First-principles data

## tetragonal iridium(IV) oxide (IrO2) (space group P42/mnm, tetragonal), P_{i} defect, p(P2) = 1 bar, compound formation neglected
PBEsol on rescaled r2SCAN geometries results
remark: not checked against measurements
log10 of the phosphorus solubility (atoms per host atom) at 100 °C: -23.1
log10 of the phosphorus solubility (atoms per host atom) at 400 °C: -15.2
log10 of the phosphorus solubility (atoms per host atom) at 800 °C: -11.5